Calculated properties

Task: estimate the r2SCAN+rVV10 result for layered hexagonal (held flat) Al0.67Sc0.33N with Ga on 16.7% of the cation sites (clamped to the wurtzite phase's (0001) plane at +2% biaxial strain, one quasi-random Al24Sc16Ga8N48 cell).
Answer: effective number of nearest neighbors of Al 3.8, mean bond length at Al sites 1.906 Å, effective number of nearest neighbors of Sc 4.6, mean bond length at Sc sites 2.078 Å, effective number of nearest neighbors of Ga 3.8 and mean bond length at Ga sites 1.942 Å

Q: What does r2SCAN+rVV10 + spin-orbit coupling give for In substituting for Sn in free-standing monolayer 1T-SnS$_{2}$ (remark: one charge is never the lowest in HSE06 (negative U); such values missed their lab check)?
A: The (+/0) thermodynamic transition level above the valence band edge is 0.48 eV, the (+/0) thermodynamic transition level below the conduction band edge is 1.48 eV, the Fermi-level position of the +1/0 charge-state transition, with the vacuum level as zero is -6.63 eV, the (0/-) thermodynamic transition level above the valence band edge is 0.52 eV, the (0/-) thermodynamic transition level below the conduction band edge is 1.43 eV and the Fermi-level position of the 0/-1 charge-state transition, with the vacuum level as zero is -6.59 eV.

Task: estimate the PBEsol result for the point defect Hf$_{Ni}$ in MnP-type NiSi (space group #62) (remark: not checked against measurements).
Answer: algebraically smallest eigenvalue of P$_{ij}$, the elastic dipole tensor (positive if the crystal expands) 15.2 eV, middle principal value of the elastic dipole tensor P$_{ij}$ (positive = expands the crystal) 16.7 eV and highest principal component of the elastic dipole tensor, P$_{max}$ (positive for expansion of the host) 17.8 eV

Task: estimate the PW6B95-D3(BJ)//ωB97X-D3(BJ) result for an intermediate of the gas-phase ligand exchange Pt(CH3)2(cod) + Si2H6 → PtH(CH3)(cod) + CH3SiH2SiH3 (singlet, whose only reacting bonds are the old Pt-C and the new Pt-H; cod: 1,5-cyclooctadiene) (remark: not checked against measurements).
Answer: H − H(separated reactants) at 298 K 6.5 kJ mol⁻¹

Q: What does DD-PBE0 on HSE06 geometries give for a nearest-neighbor N$_{O}$–B$_{Si}$ pair in α-quartz SiO$_{2}$ (charge 0, spin 1, about C1 symmetry, nucleus: O with 1 B at 1.42 Å and 1 Si at 1.59 Å, 2.45 Å from the atom with the most spin) (remark: the ground state is unsure; HSE06, which gave the structure, may spread the hole too far)?
A: The ¹⁷O hyperfine coupling (A$_{xx}$ + A$_{yy}$ + A$_{zz}$)/3 is -1.31 MHz, the b(¹⁷O) in A∥ = a + 2b is -2.46 MHz, the ¹⁷O quadrupole coupling constant is -6.55 MHz and the net spin within the atom's Voronoi cell is 0.025 electrons.

Q: What does binary-encounter-Bethe (BEB) theory on Hartree-Fock orbitals with an ωB97M-V threshold give for gaseous ZnHMe (name: hydrido(methyl)zinc) (remark: not checked against measurements)?
A: The Maxwellian EII rate coefficient at kT_e = 2 eV is 1.7e-16 m³/s, the Maxwellian EII rate coefficient at kT_e = 3 eV is 1.4e-15 m³/s, the Maxwellian EII rate coefficient at kT_e = 5 eV is 8.9e-15 m³/s and the Maxwellian EII rate coefficient at kT_e = 10 eV is 4.6e-14 m³/s.

Q: What does r2SCAN give for an In atom (bonded to 4 O and 1 H; to 5 O without the defect; 1.84 Å from the defect) at an O vacancy holding one H (charge +1; as H on metal; the missing O was bonded to 3 In and 1 Zn; nearest metals Zn at 1.7 Å, In at 2.2 Å, In at 2.5 Å, In at 2.6 Å and In at 3.4 Å) in amorphous 3:1:2 indium-gallium-zinc oxide (remark: such values missed their lab check, which had only other elements; a learned potential made the glass; includes a lasting rearrangement of the glass)?
A: The quadrupole coupling constant C_Q of ¹¹⁵In is 181 MHz and the EFG asymmetry parameter η is 0.78.

Q: What does PBEsol give for wurtzite AlN with Lu on 16.7% of the cation sites ((0001) film at +1% biaxial strain, one quasi-random Al40Lu8N48 cell, single domain) (remark: the same calculation in r2SCAN+rVV10 missed its lab check)?
A: The substrate-clamped piezoelectric constant d$_{33}$,f in the out-of-plane direction is 9.03 pm/V.

Task: estimate the HSE06 result for a C atom (bonded to 1 O at 1.47 Å and 3 Si at 1.87 to 1.92 Å; 0.8 Å into the 4H-SiC from the interface at the C face (000-1) of 4H-SiC) in a stack of SiO$_{2}$/4H-SiC (polar faces, model 4) (remark: one small model of the interface).
Answer: C IAO charge (ground state) -0.58 e

Q: What does r2SCAN on r2SCAN+rVV10 geometries give for a Ge atom (bonded to 2 N) of gaseous bis(bis(trimethylsilyl)amido)germanium (Ge(hmds)2) (isolated molecule)?
A: The Bader effective charge of germanium in the ground state is 1.08 e and the Bader charge of Ge with the core hole (hole charge included) is 1.36 e.

Task: estimate the HSE06-D3//r2SCAN+rVV10 result for Hf(NEtMe)4 adsorbed on hydroxylated monoclinic HfO2(-111), with 2.3 terminal OH and 2.3 bridging OH per nm² (associative (non-dissociative) adsorption at 0.76 nm⁻²) (remark: not checked against measurements).
Answer: adsorption energy E$_{ads}$ (negative = exothermic) -2.58 eV

Q: What does harmonic transition-state theory on rev-vdW-DF2 give for the reaction Rh(acac)3* → Rh(CH3C(O)CHC(CH2)O)(acac)2* + H* on Si-terminated MnP-type RhSi(011) (axes b < a < c) (acac: acetylacetonate) (remark: this method missed its lab check on barriers; the barrier may be too low, as DFT didn't follow the whole path)?
A: The log10 of the forward rate constant in s⁻¹ at 200 °C is 5.1, the log10 of the forward rate constant in s⁻¹ at 300 °C is 6.4, the log10 of the forward rate constant in s⁻¹ at 400 °C is 7.3, the log10 of the reverse rate constant in s⁻¹ at 300 °C, per site at unit coverages is -12.0 and the log10 of the reactive uptake coefficient per gas-surface collision at T = 300 °C is -0.3.